crystal  space group  case  theory  remark  result
cubic C  Fd3̄m  substitutional Li dopant, charge -1, spin 1, about Cs symmetry, nucleus: C with 3 C at 1.47 to 1.50 Å and 1 Li at 1.71 Å, 2.84 Å from the atom with the most spin  PBEsol on HSE06 geometries  -  A_iso(¹³C) 19.4 MHz; dipolar ¹³C hyperfine coupling constant T (A∥ = a_iso + 2T) 13.6 MHz; Voronoi atomic spin population ρ 0.221 electrons
zincblende SiC  -  P dopant on a Si site complexed with a C monovacancy, 3C polytype, charge 0, spin 1/2, about Cs symmetry, nucleus: C with 4 Si at 1.88 to 1.89 Å, 1.89 Å from the atom with the most spin, mean of 2 alike  r2SCAN on HSE06 geometries  in a test radical the isotropic part was over 25% off the all-electron value  A_iso(¹³C) 8.40 MHz; dipolar ¹³C hyperfine coupling constant T (A∥ = a_iso + 2T) 2.60 MHz